First-principles data

formula	space group	case	method	remark	ω$_{max}$(Γ) [1/cm]
Zr$_{2}$Ti$_{2}$BiSb	I4mm, no. 107	-	r2SCAN	without LO-TO splitting	290
Ag$_{2}$BiAsO$_{6}$	C2, no. 5	uniaxial [100] strain of +2.4%, laterally clamped	r2SCAN	without LO-TO splitting	631
LiBiOSe	P4/nmm, no. 129	(001) biaxial strain, ε$_{∥}$ = -2.25%, ε$_{⊥}$ = 0	r2SCAN	without LO-TO splitting	500
Ca$_{2}$MgNP	P4/mmm, no. 123	-	PBEsol	without LO-TO splitting	586